compound  system  method  remark  result
H transport along the Σ11 (113)/[1-10] symmetric tilt grain boundary in face-centred cubic Cu  -  GGA-PBEsol  the same calculation in r2SCAN missed its lab check  Q ∥ [1-10] (incl. any defect formation) 0.34 eV; Q ∥ [33-2] (incl. any defect formation) 0.38 eV; minimum activation energy over directions, referenced to bulk diffusion -0.06 eV; Q_gb − Q_v + E_seg (minimum over directions, E_seg < 0 for segregation) -0.17 eV
grain boundary diffusion of Ti along the Σ7 (321)[-111] symmetric tilt boundary in fcc Ir  -  RPBE  the same calculation in r2SCAN missed its lab check  Q ∥ [-111] (incl. any defect formation) 2.52 eV; Q ∥ [1-45] (incl. any defect formation) 2.63 eV; minimum activation energy over directions, referenced to bulk diffusion -1.64 eV; Q_gb − Q_v + E_seg (minimum over directions, E_seg < 0 for segregation) -1.68 eV
Cu diffusion along the Σ13 (31-40)[0001] symmetric tilt grain boundary in hcp Ru  -  GGA-PBEsol  the same calculation in r2SCAN missed its lab check  Q ∥ [0001] (incl. any defect formation) 2.97 eV; Q ∥ [5-720] (incl. any defect formation) 3.10 eV; minimum activation energy over directions, referenced to bulk diffusion -2.05 eV; Q_gb − Q_v + E_seg (minimum over directions, E_seg < 0 for segregation) -2.83 eV
Ta diffusion in bulk Rh  -  RPBE  the same calculation in r2SCAN missed its lab check  activation energy of diffusion, E_a, with any defect formation energy included 3.45 eV
platinum diffusion along the coincidence-site-lattice interface between copper (111) and titanium-terminated TiN(111)  commensurate 4:3 interface supercell, rotated 30°, TiN strained -2.4%/-2.4%  r2SCAN meta-GGA  this method missed its lab check; an idealized interface  Q ∥ [-101] (incl. any defect formation) 1.66 eV; Q ∥ [1-21] (incl. any defect formation) 1.66 eV; minimum activation energy over directions, referenced to bulk diffusion -0.65 eV; Q_gb − Q_v + E_seg (minimum over directions, E_seg < 0 for segregation) -1.13 eV